DFT results

Task: estimate the DFT-PBEsol result for the band of the antisymmetric N-C stretch of CH3 bonded to N (mixed with the rock of CH3 bonded to N; 2 modes per cell) at the reacting site after the step O-SiMe3* + Sn(NMe2)4 → O-Sn(NMe2)3* + SiMe3(NMe2) (earlier: SiMe3(NMe2) binds at O-H and loses NMe2 as HNMe2) on OH-terminated α-cristobalite SiO₂(101) with 4.9 single Si-OH groups per nm² (1.6 nm² surface cell) (remark: such values missed their lab check in r2SCAN+rVV10; the product may have lower forms).
Answer: harmonic wavenumber (intensity-weighted mean) 1200 cm-1